Simulation summary

## tin at the (11-24)[1-100] symmetric tilt grain boundary in hcp ruthenium, area per solute atom of 0.65 nm²
r2SCAN meta-GGA results
remark: this method missed its lab check
minimum segregation energy over all sites, relative to a substitutional site in bulk Ru (negative if bound): -1.13 eV